First-principles data

Formula; Space group; Theory; E_f [eV atom⁻¹]
AgAlGeS₄; I-4, no. 82; hybrid DFT (HSE06); -0.68